Calculations on *HCOOH → *COOH + *H over Cu(111) with RPBE//rev-vdW-DF2 (remark: the reactant is unbound in this method, so this means little) yield an activation barrier from the adsorbed reactant of 1.36 eV.